Calculated properties

| crystal | space group | theory | result |
|---|---|---|---|
| NaPb2RhO6 | R3 | r2SCAN | average QTAIM charge of Na 0.87 e; average QTAIM charge of Pb 1.93 e; average QTAIM charge of Rh 1.54 e; average QTAIM charge of O -1.05 e |
| Mg2NbN3 | Cmc21 | r2SCAN | computed E_gap 3.06 eV |
| C7H15NO10Zn | P-1 | r2SCAN+rVV10 | computed direct band gap 3.40 eV |
| RbTlV2O6 | C2/c | r2SCAN | formation energy per atom -2.31 eV atom⁻¹ |
| CsCuCo2Cl8 | R-3 | r2SCAN+U+rVV10 shifted to the HSE06 gap | n⊥c (λ = 589 nm) 1.74; RI at 589 nm (along c) 1.31 |
| BaIrCuZn | R3m | r2SCAN | CIELAB lightness L* 78; a* -2; CIELAB b* 1; chroma (C*ab) 2 |
| Ba2Zn2Ga2Cr7Sn2O22 | P-3m1 | HSE06 | largest unsigned sphere-projected magnetic moment among chromium sites 2.44 Bohr magnetons |
| HfPd9Cu2 | P4/mmm | r2SCAN | plasma frequency ωp 3.58 eV; RMS Fermi velocity 2.94 ×10⁵ m/s; λ × ρ0 14.0 ×10⁻¹⁶ Ω m²; ħω_p,min 3.56 eV; Drude plasma energy (maximum over directions) 3.60 eV; resistivity scaling figure of merit ρλ for the best axis 13.4 ×10⁻¹⁶ Ω m² |
| ZrNbGe | I4/mmm | r2SCAN | mean imaginary part of the interband dielectric function from 800 to 2500 nm 33 |
| Sc3CNS | P-3m1 | r2SCAN | CIELAB lightness L* 63; a* -7; CIELAB b* 5; chroma (C*ab) 8 |
| CsPbCoCl5 | C2/c | r2SCAN+U+rVV10 | Co-projected spin moment magnitude from a calculation with spin-orbit coupling 2.60 Bohr magnetons |
| CsIn5S8 | C2/m | r2SCAN | elastic stiffness constant C46 -2.9 GPa |